Computed values

Within DSH, monoclinic Ac1 K2 S4 Sb1 [P2/m, #10] is found to have a calculated electronic band gap of 2.49 eV.
Within Stillinger-Weber (force field), trigonal Hg1 S2 Te1 Zn2 [P3m1, #156] is found to have a lowest zone-center optical phonon frequency (negative if imaginary) of 27.62 1/cm.
Within r2SCAN meta-GGA, monoclinic Bi2 Cs2 Ga2 O1 [C2/m, #12] is found to have a directional harmonic mean hole mass ⟨1/mh*⟩⁻¹ of 0.858 m0.
Within r2SCAN meta-GGA, rhombohedral Rb1 Rh1 Se2 [R3m, #160] is found to have a CBM effective mass of 0.36 m0.
Within DFT (PBEsol), rhombohedral Mg2 O6 Sr1 Te1 [R-3, #148] (pressure: 7.5 GPa) (remark: without LO-TO splitting) is found to have an ω_max(Γ) of 767 1/cm.
Cd5HgS5Se [P3m1] was studied in DFT (PBEsol) (remark: doubtful), where its lattice thermal conductivity in the c direction at room temperature equals 1.495 W/(m K).
VMo [Pm-3m] was studied in r2SCAN meta-GGA, where its lattice parameter a equals 3.057 Å, its theoretical density equals 8.538 g/cm3 and its mean nearest-neighbour (NN) spacing equals 2.647 Å.
Within r2SCAN meta-GGA, TiO2-II [Pbcn] (-1.2% uniaxial strain along [010]) is found to have a d_max from Ti to its first coordination shell of 2.083 Å and an average strain perpendicular to the loading direction of 0.357 %.
monoclinic In1 Lu1 O3 [P2_1/m, #11] (using the LuYO3 cell parameters) was studied in r2SCAN meta-GGA, where its static εr equals 12.7.
Within r²SCAN+D3(BJ), tetragonal Mo1 Pd3 Zn2 [P4/mmm, #123] is found to have a D(E) averaged from about 0.2 eV below to about 0.2 eV above EF of 0.455 states/eV per atom.
Within PET-MAD-S 1.6 (machine-learned potential), In3Ga2P2Bi3 [C2] (remark: without LO-TO splitting) is found to have an ω_max(Γ) of 320 1/cm.
cubic Al1 Ir1 Mn1 Ta1 [F-43m, #216] (+0.75% uniaxial deformation along [111]) was studied in HSE06 hybrid DFT, where its lattice parameter a equals 6.080 Å, its theoretical density equals 13.45 g/cm3, its mean nearest-neighbour (NN) spacing equals 2.627 Å, its min. Ir–1NN distance equals 2.627 Å, its d_max from Ir to its first coordination shell equals 2.649 Å and its average strain perpendicular to the loading direction equals -0.166 %.
orthorhombic In1 N6 Sc5 [Pmmm, #47] was studied in vdW-DF3-opt1, where its calculated electronic band gap equals 0.43 eV.
monoclinic Pt2 S2 Se1 Sn1 Te3 [Cm, #8] was studied in DFT-LDA, where its D(E) averaged from about 0.4 eV below to about 0.4 eV above EF equals 0.240 states/eV per atom.
Within DFT (PBEsol), tetragonal O5 S1 W2 [P4mm, #99] (under biaxial strain of +1% in the (110) plane) (remark: doubtful: it relaxed to a cell whose proportions differ from the given one's by over 8%) is found to have a calculated electronic band gap of 0.47 eV.
Within DFT (PBEsol), monoclinic Co2 Ni2 Pt1 [C2/m, #12] is found to have a net spin moment of 1.02 μ_B/atom.
Within HSE06 hybrid DFT, trigonal Ba1 I1 Lu1 O6 [P312, #149] (under biaxial strain of +1% in the (0001) plane) is found to have a volume of 16.7 Å3/atom.
tetragonal zinc germanium phosphide [P-4m2, #115] (under biaxial strain of +3% in the (001) plane) was studied in HSE06 hybrid DFT, where its calculated smallest direct gap equals 0.832 eV. In experiments on unstrained ZnGeP2 (chalcopyrite, I-42d), the smallest direct gap is 2.37 eV (298 K).
Within B3PW91, orthorhombic Al1 As6 Ga2 In3 [Pmm2, #25] is found to have a calculated smallest direct gap of 1.250 eV.
Within OFR2, trigonal Cd3 S4 Te2 Zn3 [P3m1, #156] is found to have a volume of 24.8 Å3/atom.
monoclinic Al1 Ca1 Co1 Sr1 [Cm, #8] was studied in SevenNet-0 (machine-learned potential), where its volume equals 29.3 Å3/atom.
Within DFT (PBEsol), monoclinic Al1 Ga3 N3 P1 [Pm, #6] is found to have a B0 of 149 GPa.
Within r²SCAN+rVV10, monoclinic Ga1 S1 Se1 Tl1 [C2/m, #12] (-3% uniaxial deformation along [100]) is found to have a lattice parameter a of 10.41 Å, a b of 3.907 Å, a unit-cell edge length c of 10.38 Å, a theoretical density of 6.376 g/cm3, a mean nearest-neighbour (NN) spacing of 2.507 Å and a min. Se–1NN distance of 2.643 Å.
hexagonal gadolinium oxysulfide was studied in r²SCAN+SOC, where its net spin moment equals 2.79 μ_B/atom.